Computed values

crystal & case & functional & remark & result \\
\hline
Sn(NMe2)4 adsorbed on bare NiAl(110) & coverage 1.08 per nm², intact & rev-vdW-DF2 & partly dissociated, with a bond stretched by over 18% & shortest bond from adsorbate Sn to surface Ni 2.51 Å \\
4H-silicon carbide & rhenium substitutional on silicon, on the quasi-cubic site of Si, net spin 2 μB at charge +1 and 1 μB at charge 0 & HISS + one-dimensional multiphonon theory with HSE06 coupling & from an extrapolated curve; other routes probably dominate; depends on where the coupling is taken; such values missed their lab check badly, and real capture can be far faster & direct multiphonon electron capture cross-section at 300 K, charge state +1 1.4e-20 cm² \\